Computed values

Formula  System  Theory  Remark  log10 of the first-order rate constant for reaction of the adsorbed species, in s⁻¹, at 250 °C
amorphous SiO₂ with 4.1 OH/nm²  reaction [C5H13O2Si]* + Mo(CO)6 → [C5H13O2Si]Mo(CO)5* + CO at a full inhibitor layer of trimethoxy(propyl)silane (bound by Si(nPr)(OMe)3 + H* → SiC5H13O2* + CH4O; 2.8 per nm²), less one molecule per cell,, supercell area 1.45 nm², p_gas = 10 Pa  transition-state theory on rev-vdW-DF2//r²SCAN+rVV10  not checked against measurements; one patch of a glass that a learned potential made; the slab has a lower form; with estimated vibrations  -3.1